According to HSE, a (110) slab of Ca4LaSe5 (space group I4/mmm) (8.9 Å film) has a calculated band gap of 0.00 eV.